{"compound": "Cu2CrSe4", "space_group": "I-42m, tetragonal", "method": "r²SCAN+rVV10", "computed E_gap [eV]": 0.22}
{"compound": "ordered Zr0.75Ti0.25N(100) slab", "space_group": "I4/mmm, tetragonal", "system": "9.0 Å film", "method": "PBEsol", "computed E_gap [eV]": 0.00}
{"compound": "CaSc2In3(101) slab", "space_group": "P4/mmm, tetragonal", "system": "13.6 Å film", "method": "r²SCAN+D3(BJ)-ATM", "computed E_gap [eV]": 0.00}
{"compound": "ordered In0.8Ga0.2P0.4As0.6(100) slab", "space_group": "C2, monoclinic", "system": "9.3 Å film", "method": "PBEsol", "computed E_gap [eV]": 0.73}
{"compound": "LiO2", "space_group": "Pa-3, cubic", "method": "PBEsol+D3(BJ)", "remark": "doubtful: the cells may be in different spin or electronic states, so their differences needn't come from the stated change", "computed E_gap [eV]": 0.00}
{"compound": "CsCl-type CaPd(110) slab", "space_group": "Pm-3m, cubic", "system": "9.8 Å film", "method": "HISS", "computed E_gap [eV]": 0.00}
{"compound": "hexagonal diamond Si", "space_group": "P63/mmc", "system": "(10-11) surface, 13.2 Å film, hydrogen-capped", "method": "GLLB-SC", "computed E_gap [eV]": 1.25, "measured": "bulk Si (4H, P63/mmc): optical gap = 1.2 eV (single crystal)"}
{"compound": "TiIrZnGa", "space_group": "F-43m", "method": "HSE06", "computed E_gap [eV]": 0.69}
{"compound": "ZrRhZnIn", "space_group": "F-43m", "system": "(110) surface, 9.1 Å film", "method": "PBEsol", "computed E_gap [eV]": 0.00}
{"compound": "BaPtPdIn2", "space_group": "P4/nmm", "system": "(100) surface, 9.5 Å film", "method": "WC", "computed E_gap [eV]": 0.00}
{"compound": "Zr2IrP", "space_group": "P21/m", "system": "(001) surface, 7.1 Å film", "method": "HSE06", "computed E_gap [eV]": 0.00}
{"compound": "ordered Hf0.5Zr2.5GaO", "space_group": "Amm2, orthorhombic", "method": "HSEsol+SOC", "computed E_gap [eV]": 0.00}